{"formula": "H3PO4-assisted hydrolysis of the Si–N bond in the silicon nitride cluster model Si(NH2)(OH)2-NH2 in aqueous solution", "case": "3 further explicit waters, etchant at 1 mol/L, associative path", "xc": "ωB97M-V/SMD//B3LYP-D4", "remark": "this method missed its lab check", "Gibbs energy of the third intermediate relative to the separated reactants (adduct, 25 °C) [kJ/mol]": -62.4, "Gibbs energy of the fourth transition state relative to the separated reactants (Si-N breaks, 25 °C) [kJ/mol]": -31.9, "Gibbs energy of the product complex relative to the separated reactants (25 °C) [kJ/mol]": -63.7}
{"formula": "ethylenediamine-promoted aqueous Si-Si hydrolysis in Si(SiH3)(OH)2-SiH3 (Si cluster model)", "case": "3 further explicit waters, etchant at 1 mol/L, associative path", "xc": "ωB97M-V/SMD//B3LYP-D4", "remark": "this method missed its lab check", "Gibbs energy of the third intermediate relative to the separated reactants (with the bond broken and a new group on the center, 25 °C) [kJ/mol]": -3.0, "Gibbs energy of the fourth transition state relative to the separated reactants (H transfer, 25 °C) [kJ/mol]": 12.1, "Gibbs energy of the product complex relative to the separated reactants (25 °C) [kJ/mol]": -109.7}